DFT results

Compound	Symmetry	System	Method	Computed E$_{g}$ [eV]
α-MgH$_{2}$	-	-	HSE06@PBE	4.77
trigonal B$_{2}$AsSb	#156	-	hybrid DFT (HSE06)	1.21
(010) monoclinic B$_{4}$N$_{3}$P surface	#8	film 6.8 angstroms in thickness	LAK	1.84
cubic RbCsTeBr$_{6}$	#216	-	SCAN	2.08